Simulation summary

Compound & Space group & Case & Method & Result \\
\hline
Y2CI2 & P-3m1 & - & optB86b-vdW & orientationally averaged effective hole mass (harmonic average) 0.460 m₀ \\
A15 Ta3Au & - & Nb_Au, 25% Nb & DFT-PBEsol & electronic density of states near the Fermi level (within about 0.4 eV) 0.871 states/eV per atom \\
full-Heusler MnCo2Si & - & W_Mn, 1 in 8 & DFT-HSE06 & electronic density of states near the Fermi level (within about 0.4 eV) 0.174 states/eV per atom; spin polarization around the Fermi energy 80.45 %; total magnetic moment per cell 39 μB; maximum spin magnetic moment on a single atom 3.563 μB \\
Sc6GeTe5 & C2/m & - & PET-OMat-S (machine-learned potential) & formation enthalpy -1.12 eV per atom \\